Calculated properties

amorphous InGaZnO4 quenched at 270 K/ps, O atom (bonded to 1 Ga and 3 Zn; 2.84 Å from the defect) at an O vacancy holding one H (charge -1; as H on metal; the missing O was bonded to 2 In and 2 Zn; nearest metals Zn at 1.7 Å, Zn at 1.9 Å, In at 2.7 Å, In at 2.7 Å and Ga at 3.2 Å)
functional: HSE06 on r2SCAN geometries
remark: such values missed their lab check; a learned potential made the glass; metals trap two of the electrons, and in HSE06 such forms are almost never as stable as charge +1; includes a lasting rearrangement of the glass; the sign means little, as η is near 1
quadrupole coupling C_Q of ¹⁷O: 3.16 MHz